DFT results

r2SCAN gives the (Hᵢ + V_Ga) complex in ZB GaAs (charge -2, C3v symmetry, atom: the defect's H, with 1 As as neighbours) an on-site force constant along the stiffest axis (all other atoms fixed) of 17.2 eV/Å², a middle eigenvalue of the on-site force-constant matrix with all other atoms held fixed of 1.01 eV/Å², a lowest eigenvalue of the single-atom Hessian (all other atoms frozen) of 1.00 eV/Å² and a decrease in harmonic zero-point energy on replacing hydrogen with deuterium of 57 meV.
r2SCAN gives the (Ti_Hf + P_Si) complex in hafnon (HfSiO₄) (charge 0, C2v symmetry, atom: the defect's P, with 4 O as neighbours) an on-site force constant along the stiffest axis (all other atoms fixed) of 70.5 eV/Å², a middle eigenvalue of the on-site force-constant matrix with all other atoms held fixed of 67.2 eV/Å² and a lowest eigenvalue of the single-atom Hessian (all other atoms frozen) of 51.1 eV/Å².
r2SCAN predicts that N on P's site next to S on P's site in zinc-blende InP (space group F-43m) (charge +1, Cs symmetry, atom: the defect's N, with 4 In as neighbours) has an on-site force constant along the stiffest axis (all other atoms fixed) of 10.3 eV/Å², a middle eigenvalue of the on-site force-constant matrix with all other atoms held fixed of 9.28 eV/Å² and a lowest eigenvalue of the single-atom Hessian (all other atoms frozen) of 8.54 eV/Å².
r2SCAN gives the (C_S + C_S) complex in tungstenite (WS₂) (space group P6₃/mmc) (2H polytype, at the measured lattice, charge 0, D3h symmetry, atom: one of the defect's two C, with 1 C and 3 W as neighbours) an on-site force constant along the stiffest axis (all other atoms fixed) of 21.1 eV/Å², a middle eigenvalue of the on-site force-constant matrix with all other atoms held fixed of 20.9 eV/Å² and a lowest eigenvalue of the single-atom Hessian (all other atoms frozen) of 16.5 eV/Å².
r2SCAN predicts that the (Na_Zn + Ga_Zn) complex in wurtzite ZnO (space group P6₃mc) (charge 0, C1 symmetry, atom: the defect's Na, with 4 O as neighbours) (remark: the defect has a further local mode, which wasn't calculated) has an on-site force constant along the stiffest axis (all other atoms fixed) of 7.57 eV/Å², a middle eigenvalue of the on-site force-constant matrix with all other atoms held fixed of 6.70 eV/Å² and a lowest eigenvalue of the single-atom Hessian (all other atoms frozen) of 6.04 eV/Å².
r2SCAN gives the (Oᵢ + Ti_In) complex in bixbyite In₂O₃ (charge -1, C1 symmetry, atom: the defect's O, with 1 Ti, 2 In and 4 O as neighbours) an on-site force constant along the stiffest axis (all other atoms fixed) of 28.5 eV/Å², a middle eigenvalue of the on-site force-constant matrix with all other atoms held fixed of 16.0 eV/Å² and a lowest eigenvalue of the single-atom Hessian (all other atoms frozen) of 3.93 eV/Å².
r2SCAN gives the (Mg_C + B_C) complex in cubic C (space group Fd3̄m) (charge -1, C3v symmetry, atom: the defect's B, with 3 C and 1 Mg as neighbours) an on-site force constant along the stiffest axis (all other atoms fixed) of 44.7 eV/Å², a middle eigenvalue of the on-site force-constant matrix with all other atoms held fixed of 42.9 eV/Å² and a lowest eigenvalue of the single-atom Hessian (all other atoms frozen) of 32.4 eV/Å².
r2SCAN gives the (O_N + B_Ga) complex in wurtzite GaN (space group P6₃mc) (charge +1, Cs symmetry, atom: the defect's O, with 3 Ga as neighbours) an on-site force constant along the stiffest axis (all other atoms fixed) of 17.5 eV/Å², a middle eigenvalue of the on-site force-constant matrix with all other atoms held fixed of 16.8 eV/Å² and a lowest eigenvalue of the single-atom Hessian (all other atoms frozen) of 6.08 eV/Å².
r2SCAN gives the (Clᵢ + Se_Si) complex in diamond cubic Si (charge 0, Cs symmetry, atom: the defect's Cl, with 1 Si as neighbours) (remark: a nearby empty level may soften the modes too much) an on-site force constant along the stiffest axis (all other atoms fixed) of 24.2 eV/Å², a middle eigenvalue of the on-site force-constant matrix with all other atoms held fixed of 1.48 eV/Å² and a lowest eigenvalue of the single-atom Hessian (all other atoms frozen) of 0.60 eV/Å².
r2SCAN predicts that the (Sc_Hf + C_O) complex in orthorhombic HfO₂ (space group Pca2₁) (charge +2, at a 3-fold site of O, C1 symmetry, atom: the defect's C, with 2 O, 1 Sc and 1 Hf as neighbours) has an on-site force constant along the stiffest axis (all other atoms fixed) of 37.4 eV/Å², a middle eigenvalue of the on-site force-constant matrix with all other atoms held fixed of 23.0 eV/Å² and a lowest eigenvalue of the single-atom Hessian (all other atoms frozen) of 12.9 eV/Å².
r2SCAN gives the (F_C + C_Si) complex in 4H-SiC (4H polytype, charge +2, Cs symmetry, atom: the defect's C, with 3 C as neighbours) an on-site force constant along the stiffest axis (all other atoms fixed) of 27.6 eV/Å², a middle eigenvalue of the on-site force-constant matrix with all other atoms held fixed of 26.7 eV/Å² and a lowest eigenvalue of the single-atom Hessian (all other atoms frozen) of 11.7 eV/Å².
r2SCAN predicts that the (O_N + B_Al) complex in wurtzite AlN (space group P6₃mc) (charge 0, Cs symmetry, atom: the defect's O, with 3 Al as neighbours) has an on-site force constant along the stiffest axis (all other atoms fixed) of 22.2 eV/Å², a middle eigenvalue of the on-site force-constant matrix with all other atoms held fixed of 20.6 eV/Å² and a lowest eigenvalue of the single-atom Hessian (all other atoms frozen) of 8.35 eV/Å².